Computed values

compound; space group; system; method; result
InTe; Fm-3m; neutral In-on-Te antisite, 32-atom cell; DFT-PBE; N(E) within ~0.4 eV of EF 0.393 states/eV per atom
In2GaAs2Sb; P3m1; (11-20) face, 4.3 Å thin film; DFT-PBEsol; surface energy σ 0.38 J m-2